DFT results

single Cu adatom on the Al_0.75Pd_0.25 top layer of Al(111) / r2SCAN+rVV10 (remark: the adatom is metastable, as it's lower once it enters or rearranges the surface; the adatom is partly embedded, or the surface buckles under it; probably depends on the cell's size; the added element's arrangement is assumed) / shortest interatomic distance to Al at the equilibrium adsorption site (lowest in energy): 2.33 Å / Δz from the clean surface's topmost atom, at the most stable binding site: 0.71 Å / abs(μ_spin) on the adatom (Hirshfeld, lowest site): 0.00 μB